B2 InPd, under biaxial strain of +3% in the (001) plane, other dimensions fixed / DFT (PBE) / near-Fermi-level density of states (DOS, window half-width ≈ 0.2 eV): 0.410 states/eV per atom / energy difference ΔE with respect to the unstrained lattice: 21.34 meV atom⁻¹ / half-trace of the in-plane stress tensor (compression negative): 5.869 GPa
NiAs-type manganese monoantimonide, under biaxial strain of +2% in the (0001) plane, other dimensions fixed / DFT (PBE) / near-Fermi-level density of states (DOS, window half-width ≈ 0.2 eV): 0.559 states/eV per atom / spin polarization near EF: 2.11 % / largest atomic spin magnetic moment: 3.350 μ_B / half-trace of the in-plane stress tensor (compression negative): 2.571 GPa; vs expt.: unstrained MnSb (NiAs type, P63/mmc): ordered moment = 3.3 μB (powder, for Mn, 293 K, magnetic form factor extrapolated to zero scattering vector, neutron diffraction)